Task: estimate the harmonic transition-state theory on r²SCAN+rVV10//rev-vdW-DF2 result for the ligand-dissociation step Ru(CH3C(O)CHC(CH2)O)* ⟶ Ru* + CH3C(O)CHC(CH2)O* at the Ru(10-11) surface (remark: the same calculation in rev-vdW-DF2 missed its lab check on barriers).
Answer: log10 k_f(200 °C) in s⁻¹ 5.7, log10 k_f(300 °C) in s⁻¹ 7.0, log10 k_f(400 °C) in s⁻¹ 7.9 and log₁₀(k_−1/s⁻¹), reverse step, per site with θ = 1 for each reacting adsorbate, T = 300 °C 5.0

Q: What does r²SCAN ΔSCF on r²SCAN+rVV10 geometries give for a surface Mo atom (bonded to O and 10 Mo, and to Cl of the adsorbate; 1.1 Å below the adsorbate-free surface's top heavy atom; one of 4 alike) beside reacted TiCl4 (split into Cl2Ti (on Mo and O) and 2 × Cl (on Mo)) on Mo(110), with half a layer of O in threefold hollows (2×1) (coverage 0.89 per nm²) (remark: its lab check passed, but had no case like this; other products may be lower)?
A: The Fermi-referenced Mo 3d5/2 XPS binding energy calibrated to a single measured peak is 228.15 eV, the Mo 3d5/2 core-level shift with respect to the substrate line is 0.25 eV, the ΔBE_initial(Mo 3d5/2) vs. substrate peak is 0.32 eV and the screening component of the substrate-referenced molybdenum 3d5/2 binding-energy shift is -0.07 eV.

Task: estimate the r²SCAN with half a core hole result for an O atom (of a hydroxyl; neighbours Zn at 2.03 Å (which has 4 O), Zn at 2.08 Å (4 O), In at 2.28 Å (6 O); H at 0.996 Å; 1.0 Å from the defect) at interstitial H (charge +1; as a hydroxyl; nearest metals Zn at 2.3 Å, Zn at 2.6 Å, In at 2.6 Å, In at 2.6 Å and Ga at 2.8 Å) in amorphous InGaZnO_x (In/Ga/Zn molar ratio 5/1/3) (broadening of 1 eV, energy axis shifted so the ZnO peak matches experiment) (remark: not checked against measurements; a learned potential made the glass).
Answer: X-ray absorption cross section at the single peak of the oxygen K edge 1.97 Mb

Task: estimate the rev-vdW-DF2 result for the CoSi2(110) slab with one Br atom substituted at the Co site 3.8 Å below its Co/Si-terminated surface (remark: this method missed its lab check on pure metals).
Answer: formation energy of substitutional Br on the Co site, with μ_Br from gas-phase HBr − ½ H2 and μ_Co from ferromagnetic bulk Co 4.04 eV

Task: estimate the PBEsol ΔSCF on r²SCAN+rVV10 geometries result for a surface O atom (bonded to 3 Ti, and to Ti of the adsorbate; 0.1 Å above the adsorbate-free surface's top heavy atom) beside intact adsorbed TiCl4 on TiN(111), with a full layer of O in the places of the next N, and H on one O in three (coverage 1.08 per nm²) (remark: its lab check passed, but had no case like this; an idealized termination).
Answer: Fermi-referenced O 1s XPS binding energy calibrated to a single measured peak 531.36 eV

Q: What does DFT-r2SCAN give for an As atom occupying an O lattice site (As_O) in bixbyite Sc2O3?
A: The no. of unpaired e⁻ (charge +5) is 0.0, the no. of unpaired e⁻ (charge +4) is 1, the no. of unpaired e⁻ (charge +3) is 0.0, the no. of unpaired e⁻ (charge +1) is 0.0, the no. of unpaired e⁻ (charge -1) is 0.0 and the local magnetic moment on the As atom in charge state +4, within its PAW sphere is 0.32 Bohr magnetons.

Q: What does binary-encounter-Bethe (BEB) theory on Hartree-Fock orbitals with an ωB97M-V threshold give for gaseous RuS3 (name: ruthenium trisulfide) (remark: not checked against measurements; Hartree-Fock's electronic state may differ from DFT's)?
A: The peak value of the total electron ionisation cross-section Q_ion is 14.7 Å² and the electron energy E_max at peak ionization cross section is 66 eV.

Q: What does detailed balance with unit sticking on rev-vdW-DF2 give for N2 adsorbed on Al-terminated RuAl(100) (remark: this method missed its lab check on binding energies)?
A: The log10 of the thermal desorption rate constant k_des in s⁻¹ at 200 °C is 9.8, the log10 of the thermal desorption rate constant k_des in s⁻¹ at 300 °C is 11.1 and the log10 of the thermal desorption rate constant k_des in s⁻¹ at 400 °C is 11.9.

Q: What does one-shot HSE06 on r²SCAN+rVV10 orbitals and geometries give for a free-standing rock-salt (Fm-3m) MgO(100) slab with 8 cation layers (2×2 surface supercell (35 Å²), each surface carrying 1 additional O as peroxo species) (remark: not checked against measurements)?
A: The E_surf (mean of both faces, relative to the crystal and free O2 at 0 K) is 1.39 J/m2, the energy relative to the bulk rock salt (Fm-3m) phase and free O2 at 0 K is 190.3 meV per cation, the peroxide formation energy per added O, referenced to the clean slab and O2 (negative = exothermic) is 0.900 eV and the ionization potential change ΔI compared with the bare slab (bulk valence band top to vacuum level, both faces averaged) is 1.01 eV.

Q: What does transition-state theory on optB88-vdW//r²SCAN+rVV10 give for TiCl4 adsorbed on methylated a-SiO2 representing SiOCH, with surface densities of 2.8 nm⁻² for Si-CH3 and 1.4 nm⁻² for OH (simulation cell cross-section 1.45 nm²) (remark: not checked against measurements; one patch of a glass that a learned potential made; the slab may have a lower form)?
A: The k_B T² d ln k_des/dT for molecular desorption at 250 °C is 0.53 eV, the log10 of the rate constant for non-dissociative desorption in s⁻¹ at 150 °C is 10.4, the log10 of the rate constant for non-dissociative desorption in s⁻¹ at 250 °C is 11.7, the log10 of the rate constant for non-dissociative desorption in s⁻¹ at 350 °C is 12.5 and the log10 of the rate constant for non-dissociative desorption in s⁻¹ at 450 °C is 13.0.

Task: estimate the r²SCAN+rVV10 result for a free-standing (001) film of 6 cation layers cut from polar orthorhombic (Pca21) HfO2 (polar axis c, with 1 × (O replaced by N on the positive face and H⁺ added on the negative face) per 26 Å² cell) (remark: not checked against measurements).
Answer: polar displacement at the film centre normalised to bulk, projected on the bulk polarisation direction 110 %, mid-film cation–anion polar displacement (in-plane magnitude) 0.013 angstrom and cation off-centring towards the positive face, measured relative to the anions at the film centre 0.317 angstrom

Q: What does r²SCAN-D4//ωB97X-D3(BJ) give for the pre-reaction complex of the gas-phase ligand exchange ScCl3 + AlH(CH3)2 → ScHCl2 + Al(CH3)2Cl (spin singlet) (remark: not checked against measurements)?
A: The ΔH(298 K) relative to separated reactants is -144.1 kJ mol⁻¹.

Q: What does ωB97M-V//ωB97X-D3(BJ) give for the unimolecular gas-phase decomposition of the rearranged SnH3F monocation to SnH2F⁺ + H (remark: not checked against measurements)?
A: The E_diss at 0 K is 2.13 eV.

Q: What does DFT-r2SCAN give for a regular Si-Si bond with added H near the interface of SiO2 on Si(001) (model 2) (1.9 Å into the Si from interface 1) (remark: one site in one model; not checked against measurements)?
A: The H binding energy for a Fermi level at the top of the Si valence band, measured from interstitial H lying 7.0 Å into the Si (positive means bound) is 0.69 eV, the binding energy with respect to the hydrogen interstitial 7.0 Å deep in the silicon (positive when bound) for a Fermi level in the middle of the silicon band gap is 0.69 eV and the binding energy with respect to the hydrogen interstitial 7.0 Å deep in the silicon (positive when bound) for a Fermi level at the silicon conduction band edge is 0.73 eV.

Q: What does RPBE//r²SCAN+rVV10 give for the reaction B2H6 → H* + B2H5* (dissociative adsorption) on Cu(111) surface, no adsorbates or surface termination groups (periodic surface cell, 0.88 nm²) (remark: r2SCAN+rVV10 missed its lab check on barriers)?
A: The barrier height referenced to the adsorbed state is 0.58 eV, the ΔE‡ measured from the infinitely separated reactants is 1.07 eV, the activation energy for the back reaction is 0.59 eV and the ΔE‡_overall, largest rise from any state to a subsequent one is 1.07 eV.

Task: estimate the DFT-HSE06 result for oxygen interstitial (O_i) in a-In-Ga-Zn-O with In:Ga:Zn = 1:3:6 (mean over 3 sites with 2 Ga + 2 Zn around the defect's anion, Fermi level at the conduction band minimum, against ½O2) (remark: a learned potential made the glass; not checked against measurements, and a related check on crystals missed).
Answer: ΔE_f (charge -2) -1.41 eV

Task: estimate the scalar-relativistic ωB97M-V result for an isolated system of one neutral technetium atom and one neutral cesium atom (pair energy minus the sum of the isolated-atom energies, lowest state found) (remark: not checked against measurements).
Answer: pair interaction energy at an interatomic distance of 1.4 Å 51.72 eV, pair interaction energy at an interatomic distance of 1.5 Å 33.88 eV, pair interaction energy at an interatomic distance of 1.6 Å 21.87 eV, pair interaction energy at an interatomic distance of 1.8 Å 8.538 eV, pair interaction energy at an interatomic distance of 2 Å 2.905 eV and pair interaction energy at an interatomic distance of 2.2 Å 0.818 eV

Task: estimate the transition-state theory on r²SCAN+rVV10 result for the reaction Si-O + HBr → Si-Br + H-O of one molecule with one Si-O bond in OSG network (SiCOH) of composition Si32C16O48H32 whose bridging units are 25% CH2 (for one representative 1.62 Å Si–O bond, attacked Si coordinated by 4 O, leaving O by 2 Si, Si–O–Si angle 144°) (remark: not checked against measurements; the glass is a bond-switching model; the attacked bond doesn't fully break; no tunnelling or back reaction).
Answer: log₁₀ A (pre-exponential factor A in s⁻¹, with zero-point correction, 25 °C) 11.2, log₁₀ k (k in s⁻¹, from the reactant complex, 400 °C) 2.7, decadic logarithm of the rate in s⁻¹, normalised per bond, with the dissolved molecules in equilibrium with 1 bar of gas at 400 °C -6.6, log₁₀ A (pre-exponential factor A in s⁻¹, with zero-point correction, 400 °C) 11.9, log₁₀ k (k in s⁻¹, from the reactant complex, 900 °C) 6.8 and decadic logarithm of the rate in s⁻¹, normalised per bond, with the dissolved molecules in equilibrium with 1 bar of gas at 900 °C -1.3

Task: estimate the ωB97M-V//ωB97X-D3(BJ) result for the gas-phase dissociation acac⁺ (rearranged) → CH3C(O)CHCO + CH3⁺ (parent molecule: the neutral radical of the acetylacetonato ligand) (remark: not checked against measurements).
Answer: E_diss at 0 K 2.67 eV

Q: What does r²SCAN+rVV10 give for hydroxylated α-Al2O3(0001) (15.3 nm⁻² bridging OH) with 5.1 nm⁻² of the OH exchanged for Cl (1.37 nm^2 surface supercell) (remark: a rebuilt layer, which a real surface needn't reach)?
A: The pre-modification mean Bader charge, lifted surface Al bonded to 2 added Cl is 2.60 e and the final mean Bader charge on lifted surface Al with 2 bonds to added Cl is 2.53 e.

Task: estimate the RPBE on rescaled r²SCAN geometries result for a free-standing (110) nanofilm (thickness 3.04 nm) of intermetallic NiAl [Pm-3m, cubic] (15 atomic planes, ordered array of 8.6 O adatoms per nm² on the upper surface, at 300 K, current flow in the [001] direction) (remark: not checked against measurements).
Answer: width-normalized ballistic conductance at ΔE_F = -0.2 eV 32.5 G₀/nm, width-normalized ballistic conductance at ΔE_F = -0.1 eV 32.3 G₀/nm, width-normalized ballistic conductance at ΔE_F = +0.1 eV 29.8 G₀/nm and width-normalized ballistic conductance at ΔE_F = +0.2 eV 30.2 G₀/nm

Q: What does DFT-r2SCAN give for Ta [Im-3m, cubic] (strained along the (100) plane normal, no lateral cell relaxation) (remark: past the first instability in r2SCAN)?
A: The length of the most stretched Ta–Ta bond at 39% tensile strain is 4.591 angstrom, the length of the most stretched Ta–Ta bond at 42% tensile strain is 4.690 angstrom, the length of the most stretched Ta–Ta bond at 45% tensile strain is 4.789 angstrom, the length of the most stretched Ta–Ta bond at 48% tensile strain is 4.888 angstrom, the length of the most stretched Ta–Ta bond at 51% tensile strain is 4.987 angstrom and the length of the most stretched Ta–Ta bond at 54% tensile strain is 5.086 angstrom.

Q: What does DFT-HSE06 give for Na on Ga's site in zinc-blende GaAs [F-43m] (remark: spin-orbit coupling matters here, and is left out; may be too deep)?
A: The charge-state transition level (0/-) referenced to the VBM is 0.30 eV, the charge-state transition level (0/-) under the CBM is 1.06 eV, the charge-state transition level (-/2-) referenced to the VBM is 0.70 eV and the charge-state transition level (-/2-) under the CBM is 0.66 eV.

Q: What does LAK on r²SCAN geometries give for an O atom (bonded to 2 In, 1 Ga and 1 Zn; 3.87 Å from the defect) at an O vacancy holding one H (charge -1; as H on metal; the missing O was bonded to 2 Ga and 2 Zn; nearest metals Zn at 2.0 Å, Ga at 2.0 Å, Zn at 2.0 Å, Ga at 2.4 Å and Zn at 3.3 Å) in amorphous InGaZnO4 (remark: such values missed their lab check; a learned potential made the glass; metals trap two of the electrons, and in HSE06 such forms are almost never as stable as charge +1)?
A: The electric quadrupole coupling constant C_Q of the O-17 nucleus is -2.98 MHz.